Computed values

According to r²SCAN+rVV10, AlSe3Y in Cmc2_1 (at 600 K) has a lattice thermal conductivity of 1.8 W m⁻¹ K⁻¹, a phonon thermal conductivity of the isotopically pure crystal of 1.9 W m⁻¹ K⁻¹, a κph with boundary scattering for 100 nm grains of 1.4 W m⁻¹ K⁻¹, a phonon thermal diffusivity of 1.2 mm²/s, a CV of 1.48 MJ/(m³ K) and a heat-capacity-weighted phonon–phonon linewidth in per cent of frequency of 3.4.